Calculations on VO(PO4) [P4/n] with r2SCAN+rVV10 yield an electron effective mass m_n* (density of states) of 6.5 m0, a N_C (300 K) of 4.1e+20 cm⁻³, an energy separation to the next conduction band of 0.23 eV, an effective hole mass of 7.8 m0, a valence band DOS mass of 20 m0 and an effective density of states for holes at T = 300 K of 2.2e+21 cm⁻³.
Calculations on potassium tetraborate [#2] with r2SCAN yield an elastic stiffness C24 of 3.4 GPa, an elastic stiffness C25 of 7.2 GPa, an elastic stiffness C26 of -0.7 GPa, an elastic stiffness C34 of -13.2 GPa, an elastic stiffness C35 of -10.4 GPa and an elastic stiffness C36 of 4.0 GPa.
Calculations on Rb₂CuHgBr₅ [#36] with r2SCAN+rVV10 yield a heat of formation of -1.15 eV/atom.
Calculations on Mo₂RhB₂ [#71] with r2SCAN yield a resistivity–mean free path product along the worst axis of 18.1 ×10⁻¹⁶ Ω m².